Calculated properties

orthorhombic Sr₂GaSnBi [Pmmn] was studied in r2SCAN+rVV10, where its bulk modulus B_0 equals 36 GPa.